First-principles data

crystal & symmetry & functional & Voigt–Reuss–Hill shear modulus [GPa] & VRH Young's modulus [GPa] & c$_{11}$ [GPa] & c$_{12}$ [GPa] & c$_{13}$ [GPa] & c$_{33}$ [GPa] \\
\hline
Zr$_2$Co$_3$NiSi$_4$ & P$\bar{4}$m2 & PET-OMat-S (machine-learned potential) & 88.92 & 227.2 & 265.0 & 115.5 & 123.0 & 278.6 \\